First-principles data

[HSE06] Zn5S4Te(100) (I-4m2), 3.9 Å thick film (remark: doubtful: the cells may differ in a second way, such as a distortion that only some of them made, so their differences needn't come from the stated change): calculated bandgap = 2.8 eV